| Compound | System | Functional | Remark | Result |
|---|---|---|---|---|
| MoSSe/MoSe$_{2}$ heterobilayer with AbA CbC stacking (top layer S-Mo-Se from the bottom up) | stacking written from the bottom layer up, anion sites capitalized, lattice mismatch fully accommodated by strain | HSE06-D3(BJ) on r2SCAN+rVV10 geometries | not checked against measurements | dipole potential step (upper vacuum relative to lower vacuum) 700.1 mV |
| AbA/CaC/BcB/CbC-stacked 4-layer WS$_{2}$ | registry given bottom first, anions in caps | HSE06-D3(BJ) on r2SCAN+rVV10 geometries | not checked against measurements | dipole potential step (upper vacuum relative to lower vacuum) 97.8 mV; 2D electric polarization along the upward surface normal 0.866 pC/m |
| bilayer of α-In2Se3-type In2S3 (fourfold side down) in AbBcA BcCaB stacking | registry given bottom first, anions in caps | optB86b-vdW | not checked against measurements; rough, as the gap is nearly or fully closed; a layer's own planes slip at some shifts, so it may keep its form only by symmetry | dipole potential step (upper vacuum relative to lower vacuum) -2601.9 mV; interlayer shear phonon frequency with the layers treated as rigid 16.2 cm-1; LB mode frequency (rigid-layer approximation) 24.9 cm-1 |
| a parallel bilayer of HfSe2 on ZrSe2 in AbC CaB stacking | sites lettered from the bottom, anions in capitals, strained to a common lattice | rev-vdW-DF2 | not checked against measurements | dipole potential step (upper vacuum relative to lower vacuum) 50.5 mV |
| a bilayer of WSSe (S-W-Se from the bottom) on MoSSe (Se-Mo-S from the bottom) in AbA AcA stacking | sites lettered from the bottom, anions in capitals, strained to a common lattice | optB86b-vdW | not checked against measurements | dipole potential step (upper vacuum relative to lower vacuum) -3.8 mV |
| SnS$_{2}$ (top)/ZrS$_{2}$ (bottom) bilayer with antiparallel alignment and AbC BaC stacking | stacking written from the bottom layer up, anion sites capitalized, lattice mismatch fully accommodated by strain | rev-vdW-DF2 | not checked against measurements | dipole potential step (upper vacuum relative to lower vacuum) -50.2 mV; interlayer shear phonon frequency with the layers treated as rigid 15.3 cm-1; LB mode frequency (rigid-layer approximation) 35.7 cm-1 |
| a bilayer of MoSSe (S-Mo-Se from the bottom) on WSe2 in AbA CaC stacking | sites lettered from the bottom, anions in capitals, strained to a common lattice | rev-vdW-DF2 | not checked against measurements | dipole potential step (upper vacuum relative to lower vacuum) 654.4 mV; interlayer shear phonon frequency with the layers treated as rigid 16.6 cm-1; LB mode frequency (rigid-layer approximation) 29.7 cm-1 |
| parallel-stacked bilayer MoS$_{2}$ in AbA BcB registry | compressive normal stress of 4 GPa across the layers, letters run bottom to top, capital letters denote anions | rev-vdW-DF2 | not checked against measurements | dipole potential step (upper vacuum relative to lower vacuum) -112.1 mV; interlayer shear phonon frequency with the layers treated as rigid 34.8 cm-1; LB mode frequency (rigid-layer approximation) 58.7 cm-1; E$_{VB}$(K) − E_(VB−1)(K) 126 meV; difference in mean electrostatic potential at the atomic sites (upper layer minus lower) -108.8 mV |
| an antiparallel bilayer of PtS2 on H-MoTe2 in AbA AcB stacking | sites lettered from the bottom, anions in capitals, strained to a common lattice | HSE06-D3(BJ) on r2SCAN+rVV10 geometries | not checked against measurements | dipole potential step (upper vacuum relative to lower vacuum) -58.5 mV |
| a parallel bilayer of SnS2 on HfS2 in AbC CaB stacking | sites lettered from the bottom, anions in capitals, strained to a common lattice | rev-vdW-DF2 | not checked against measurements | dipole potential step (upper vacuum relative to lower vacuum) 90.2 mV |
| an antiparallel bilayer of SnS2 in AbC AcB stacking | under a vertical pressure of 2 GPa, sites lettered from the bottom, anions in capitals | HSE06-D3(BJ) on r2SCAN+rVV10 geometries | not checked against measurements | dipole potential step (upper vacuum relative to lower vacuum) 19.9 mV |
| AbC AcB-stacked antiparallel bilayer PtS$_{2}$ | -2% in-plane biaxial strain, sites labeled bottom to top, uppercase for anions and lowercase for cations | rev-vdW-DF2 | not checked against measurements | dipole potential step (upper vacuum relative to lower vacuum) 100.2 mV; interlayer shear phonon frequency with the layers treated as rigid 19.5 cm-1; LB mode frequency (rigid-layer approximation) 29.0 cm-1; difference in mean electrostatic potential at the atomic sites (upper layer minus lower) 92.5 mV |
| double-layer α-In$_{2}$Se$_{3}$ with an AcBbA lower layer (4-fold side up) and a BcCaB upper layer (4-fold side down) | compressive normal stress of 0.5 GPa across the layers, letters run bottom to top, capital letters denote anions | HSE06-D3(BJ) on r2SCAN+rVV10 geometries | not checked against measurements; a layer's own planes slip at some shifts, so it may keep its form only by symmetry | dipole potential step (upper vacuum relative to lower vacuum) 0.6 mV |
| antiparallel two-layer stack with H-MoTe$_{2}$ below, SnS$_{2}$ above and atomic planes ordered AbA AcB from the bottom up | stacking written from the bottom layer up, anion sites capitalized, lattice mismatch fully accommodated by strain | rev-vdW-DF2 | not checked against measurements; rough, as the gap is nearly or fully closed | dipole potential step (upper vacuum relative to lower vacuum) -216.1 mV |
| AbC AcB-stacked antiparallel bilayer HfSe$_{2}$ | -4% in-plane biaxial strain, sites labeled bottom to top, uppercase for anions and lowercase for cations | rev-vdW-DF2 | not checked against measurements; rough, as the gap is nearly or fully closed | dipole potential step (upper vacuum relative to lower vacuum) 15.5 mV; interlayer shear phonon frequency with the layers treated as rigid 11.3 cm-1; LB mode frequency (rigid-layer approximation) 27.8 cm-1; difference in mean electrostatic potential at the atomic sites (upper layer minus lower) -2.3 mV |
| an antiparallel bilayer of CdI2-type CaCl2 on InSe in AbbA BaC stacking | sites lettered from the bottom, anions in capitals, strained to a common lattice | rev-vdW-DF2 | not checked against measurements | dipole potential step (upper vacuum relative to lower vacuum) 47.2 mV; interlayer shear phonon frequency with the layers treated as rigid 17.6 cm-1; LB mode frequency (rigid-layer approximation) 32.0 cm-1 |
| bilayer of H-WSTe (Te-W-S from the bottom) on MoSe2 midway between AbA BcB and AbA CaC stacking | stacking written from the bottom layer up, anion sites capitalized, lattice mismatch fully accommodated by strain | HSE06-D3(BJ) on r2SCAN+rVV10 geometries | not checked against measurements | dipole potential step (upper vacuum relative to lower vacuum) -1407.2 mV |
| antiparallel bilayer of PtSe2 on ZrS2 in AbC CbA stacking | stacking written from the bottom layer up, anion sites capitalized, lattice mismatch fully accommodated by strain | rev-vdW-DF2 | not checked against measurements | dipole potential step (upper vacuum relative to lower vacuum) 243.8 mV |
| bilayer of H-MoSTe (S-Mo-Te from the bottom) on MoSe2 in AbA BcB stacking | stacking written from the bottom layer up, anion sites capitalized, lattice mismatch fully accommodated by strain | HSE06-D3(BJ) on r2SCAN+rVV10 geometries | not checked against measurements | dipole potential step (upper vacuum relative to lower vacuum) 1465.3 mV |
| antiparallel bilayer of CdI2-type ZnCl2 on H-MoTe2 in AbA AcB stacking | stacking written from the bottom layer up, anion sites capitalized, lattice mismatch fully accommodated by strain | HSE06-D3(BJ) on r2SCAN+rVV10 geometries | not checked against measurements | dipole potential step (upper vacuum relative to lower vacuum) 73.4 mV |
| stack of MoS2, MoS2 and WS2 (bottom to top) in AbA BcB AbA stacking | stacking written from the bottom layer up, anion sites capitalized, lattice mismatch fully accommodated by strain | HSE06-D3(BJ) on r2SCAN+rVV10 geometries | not checked against measurements | dipole potential step (upper vacuum relative to lower vacuum) 22.8 mV; 2D electric polarization along the upward surface normal 0.202 pC/m |
| parallel-stacked bilayer MoSe$_{2}$ in AbA BcB registry | compressive normal stress of 8 GPa across the layers, letters run bottom to top, capital letters denote anions | HSE06-D3(BJ) on r2SCAN+rVV10 geometries | not checked against measurements | dipole potential step (upper vacuum relative to lower vacuum) -126.5 mV |
| 5-layer stack of BN in Ab Bc Ca Ac Ba stacking | registry given bottom first, anions in caps | HSE06-D3(BJ) on r2SCAN+rVV10 geometries | not checked against measurements | dipole potential step (upper vacuum relative to lower vacuum) 117.6 mV; 2D electric polarization along the upward surface normal 1.041 pC/m |
| antiparallel bilayer of SnSe2 on HfSe2 in AbC CbA stacking | stacking written from the bottom layer up, anion sites capitalized, lattice mismatch fully accommodated by strain | HSE06-D3(BJ) on r2SCAN+rVV10 geometries | not checked against measurements | dipole potential step (upper vacuum relative to lower vacuum) 35.2 mV |